{"formula": "CsK3", "sg": "P63/mmc", "case": "(0001) surface", "xc": "DFT (r2SCAN)", "electron work function [eV]": 2.22}
{"formula": "CdHf2Zr2N3", "sg": "P63/mmc", "case": "(10-12) surface", "xc": "DFT (r2SCAN)", "electron work function [eV]": 3.26}